Computed values

| compound | theory | remark | lg(k_des/s⁻¹) at T = 200 °C | lg(k_des/s⁻¹) at T = 300 °C | lg(k_des/s⁻¹) at T = 400 °C |
|---|---|---|---|---|---|
| SiH2I2 adsorbed on Sc/Si-terminated ScSi(010) (axes c < a < b) | detailed balance with unit sticking on RPBE//rev-vdW-DF2 | the same calculation in rev-vdW-DF2 missed its lab check on binding energies; an adsorbate has partly split; some starts fell apart, so it may be short-lived | -7.0 | -2.9 | -0.1 |